DFT results

Q: What does r²SCAN+rVV10 give for the reaction O-Ge(OEt)3* + H2O → O-Ge(OH)(OEt)2* + EtOH (co-reactant's ligand exchange; following O-H* + Ge(OEt)4 → O-Ge(OEt)3* + EtOH; the grafted Ge is bonded to one O of the surface) on α-cristobalite SiO2(101) with 4.9 single silanols per nm² (1.63 nm² cell)?
A: The ZPVE correction to ΔE‡ referenced to the adsorbed reactants is -0.11 eV, the zero-point vibrational energy (ZPVE) correction to the transition state energy with respect to the isolated reactants is 0.02 eV, the ΔZPE_ads (pre-reaction state) is 0.12 eV and the change in zero-point energy from isolated reactants to isolated products is 0.06 eV.

Task: estimate the r²SCAN+rVV10 result for the reaction GeCl3* + H* → GeCl2* + HCl(g) (elimination from an adsorbed fragment; the group's Cl leaves with the other site's H) at the two atoms of one dimer (Si-GeCl3 and Si-H) on otherwise hydrogen-terminated Si(001)-2×1 surface (simulation box cross-sectional area: 2.36 nm2) (remark: the saddle may be that of another motion).
Answer: ΔZPE‡ -0.07 eV

Task: estimate the r²SCAN+rVV10 result for the etch step CH3Cl(g) → CH3 (on 1 O) + Cl (on 1 Ge) (CH3Cl breaking its C-Cl bond) on rutile-structured GeO$_2$ (110) surface without adsorbates (simulation box with 1.07 nm² in-plane area) (remark: sensitive to the slab's thickness).
Answer: barrier ZPE correction (referenced to the adsorbed initial state) -0.06 eV, zero-point correction to the barrier measured from the separated reactants -0.02 eV, vibrational zero-point correction to ΔE$_{ads}$ of the unreacted molecule 0.04 eV and ΔZPE of reaction, from isolated reactants to product 0.08 eV